Computed values

alpha-Al2O3 (space group R-3c), Ca on Al's site next to interstitial Cu, charge -1, spin 1/2, about C3 symmetry, nucleus: Ca with 9 O at 2.04 to 2.80 Å, part of the defect, 2.7 Å from the atom with the most spin
functional: DD-PBE0 on HSE06 geometries
remark: this charge is never the stable one; the isotropic part lacks core polarization
isotropic ⁴³Ca hyperfine coupling a: -0.74 MHz
axial ⁴³Ca hyperfine coupling b (A∥ = a + 2b): -0.09 MHz